Calculated properties

Task: estimate the rev-vdW-DF2 result for the band of the Hf-N stretch of N bonded to two C and Hf (mixed with the rock of CH3 bonded to N; symmetric N-C stretch of CH3 bonded to N; 2 modes per cell) at the reacting site after the step Zr-O-H* + Hf(NMe2)4 → Zr-O-Hf(NMe2)3* + HNMe2 (earlier: ZrCl4 binds at O-H and loses Cl as HCl, then H2O replaces the grafted group's Cl with OH, releasing HCl (three times)) on hydroxylated α-cristobalite SiO₂(101) (single silanols, 4.9 OH/nm²) (1.6 nm² supercell) (remark: such values missed their lab check in r2SCAN+rVV10; the product may have lower forms).
Answer: intensity-weighted average harmonic wavenumber 526 cm^-1